{"compound": "the reaction COOH* → CO2* + H* on Mo(111)", "method": "rev-vdW-DF2", "breaking O-H bond distance at the TS [Å]": 1.24, "ν_imag of the transition state (magnitude, slab frozen) [cm⁻¹]": 1348, "net QTAIM charge on the adsorbate in the transition state [e]": -1.15, "E_ZPE(TS) − E_ZPE(IS) [eV]": -0.20}
{"compound": "the reaction CH2OH* → HCHO* + H* on Co/Si-terminated CoSi2(110)", "method": "rev-vdW-DF2", "breaking O-H bond distance at the TS [Å]": 1.29, "ν_imag of the transition state (magnitude, slab frozen) [cm⁻¹]": 1320, "net QTAIM charge on the adsorbate in the transition state [e]": -1.07, "E_ZPE(TS) − E_ZPE(IS) [eV]": -0.19}